Zn3MoN4 in Pmn21, Zn migration by the vacancy mechanism, charge: 2, path: the easiest that leads in all three directions by r²SCAN on a learned potential's paths -> migration barrier E_m for 3D percolation 1.32 eV
wurtzite GaN in #186, nearest-neighbor P_N–Beᵢ pair by DFT-HSE06 -> binding energy (> 0 is attractive) for p-type limit, E_F = E_v -0.09 eV, binding energy (> 0 is attractive) for E_F = E_v + E_g/2 0.07 eV
Ge₀.₆₂₉Pb₀.₃₇₁Te in #225, randomly substituted solid solution by r²SCAN+rVV10 (remark: The cell didn't keep the structure that is given, since the atoms of one kind of site moved 0.16 Å together, so its values are those of a distorted form) -> mixing enthalpy 15.7 meV/atom, symmetric Margules parameter W 0.135 eV per shared site, volumetric mass density 6.87 g cm⁻³, (V − V_Vegard)/V_Vegard 4.2 %
BaCuSF in #129, Hᵢ, in the growth limit that most favours this defect by r²SCAN with HSE06 band edges (remark: further charges may be stable) -> formation energy (charge +1, Fermi level at VBM) 0.87 eV, formation energy (charge 0, Fermi level at VBM) 2.39 eV, formation energy (charge -1, Fermi level at VBM) 3.74 eV
BeCdSi₂As₄(101) surface in #82, top layer As, then Be, from the bulk band edges by DFT-r2SCAN -> conduction band minimum below the vacuum level 3.8 eV
rhombohedral YOF, F vacancy hopping, 1+ charge state by DFT-HSE06 (remark: not checked against measurements) -> E_mig for a single NN jump of 2.58 Å 0.10 eV
Cd4BeSe5 in I-4, F on Se's site, site 8g at 0.09 0.82 0.78, in the growth that favours it most by r²SCAN+rVV10 with HSE06 band edges -> formation energy for E_F in the middle of the band gap 1.60 eV
ZnRhF₅ in #15, Li_Zn by r²SCAN with HSE06 band edges (remark: further charges may be stable) -> trap level E_t − E_v (0/−) 1.38 eV, trap depth E_c − E_t (0/−) 1.85 eV
ZrCuGe2 in P4/nmm, (112) surface, ending in Ge over Zr2Cu2Ge2 by DFT-r2SCAN -> surface energy σ 1.5 J/m^2
Al₂BiSb in #122, V_Sb by r²SCAN+rVV10 with HSE06 band edges -> unpaired electron number in the q = +1 state 0.00, unpaired electron number in the q = -1 state 0.00, unpaired electron number in the q = -2 state 1, unpaired electron number in the q = -3 state 0.00
Ba₂YInTe₅(100) surface in #36, top layer Ba₂YInTe₅, then Ba₂YInTe₅, from the bulk band edges by DFT-HSE06 -> ionization energy 5.0 eV
ScRhAs(10-10) surface in #189, top layer Rh, then As and, on the other side, top layer ScRhAs, then Rh by DFT-r2SCAN -> mean surface energy γ 1.54 J/m^2, half the trace of the mean surface stress tensor (tensile positive) 2.5 N/m
Hf₃ZrO₈ in #121, Al_Zr by r²SCAN with HSE06 band edges -> trap level E_t − E_v (+/−) 1.37 eV, trap depth E_c − E_t (+/−) 4.78 eV
NaRhZrO₄ in #74, V_Rh, in the growth limit that most favours this defect by r²SCAN with HSE06 band edges (remark: further charges may be stable) -> formation energy for E_F in the middle of the band gap 0.26 eV
Cu₂ZnSiSe₃.₅₈₃S₀.₄₁₇ in #31, randomly substituted solid solution by DFT-r2SCAN -> volume per atom 21 Å^3/atom
tetragonal SnO, Hᵢ diffusion, 1+ charge state by RPA+ on r²SCAN's orbitals (remark: this method missed its lab check) -> (0 0 1) in-plane migration barrier 0.52 eV
cassiterite (SnO₂), nearest-neighbor Ga_Sn–N_O pair by PBE0 (remark: Ga_Sn–N_O(+3) has rearranged away from the named sites) -> trap level E_t − E_v (3+/−) 2.11 eV
BaSi₇N₁₀ in #7, Siᵢ, in the growth limit that most favours this defect by r²SCAN with HSE06 band edges (remark: further charges may be stable) -> formation energy (charge +2, Fermi level at VBM) -0.35 eV, formation energy (charge +1, Fermi level at VBM) 2.32 eV, formation energy (charge 0, Fermi level at VBM) 5.77 eV, formation energy (charge -1, Fermi level at VBM) 10.24 eV, formation energy (charge -2, Fermi level at VBM) 13.96 eV, formation energy (charge -3, Fermi level at VBM) 19.27 eV
rhombohedral Bi(01-12) surface, top layer Bi, then Bi by r²SCAN+rVV10 -> displacement of surface bismuth atoms away from the middle of the slab -0.31 angstrom
NaPO₃NH₃ in #173, V_Na by r²SCAN with HSE06 band edges (remark: further charges may be stable) -> emission linewidth at room temperature for electron capture by the 0 charge state 0.97 eV
BiAs₃S₆(10-2) surface in #11, top layer Bi, then S by r²SCAN+rVV10 -> surface energy σ 0.2 J/m^2
Sc₃Rh₅B₂ in #127, V_B⁰, B-rich by DFT-r2SCAN -> ΔE_f 1.7 eV
monoclinic HfO2 in P21/c, N on O's site next to Y on Hf's site by DFT-r2SCAN (remark: the host may rearrange around N_O–Y_Hf(+1)) -> metastable trap level E_t − E_v (+/0) 1.31 eV
CdGeP₀.₂₀₈As₁.₇₉₂ in #122, randomly substituted solid solution by DFT-HSE06 -> calculated energy band gap 0.6 eV
Sc₅Bi₃S(0001) surface in #193, top layer a half layer of Sc₂S, then Sc₃Bi₃ by DFT-r2SCAN -> site-projected magnetic moment of the outermost Sc atoms 0.67 μB
TeO3 in Pnna, (001) surface, ending in half a plane of O over Te, from the bulk band edges by DFT-HSE06 -> ionization energy 11.1 eV
AgBSe2 in I-42d, neutral Ag vacancy, Ag-rich by DFT-r2SCAN -> ΔE_f 0.2 eV
pyrite-type MgTe₂ in #205, self-localized electron by r²SCAN+rVV10 -> self-trapping energy E_ST 0.09 eV, trap level below the conduction band edge 0.66 eV, energy cost of the lattice distortion 0.57 eV, hopping energy barrier E_hop 0.09 eV
CdSnSbP in #9, V_P by r²SCAN+rVV10 with HSE06 band edges (remark: further charges may be stable) -> trap level E_t − E_v (0/−) 0.07 eV, trap depth E_c − E_t (0/−) 0.52 eV
BS₂(10-1) surface in #14, top layer S (out of BS), then 2 S, B (out of BS), S, B, B, S and BS, from the bulk band edges by DFT-HSE06 -> conduction band minimum below the vacuum level 3.2 eV
cubic diamond (C), nearest-neighbor Mg_C–Cᵢ pair by DFT-HSE06 (remark: Mg_C–C_i(0) has rearranged away from the named sites) -> metastable trap level E_t − E_v (0/−) 2.81 eV, metastable trap depth E_c − E_t (0/−) 2.50 eV
anhydrite (CaSO4) in Cmcm, Cl on O's site, site 8g at 0.17 0.51 0.25 by r²SCAN with HSE06 band edges -> emission linewidth at room temperature for electron capture by the 0 charge state 0.95 eV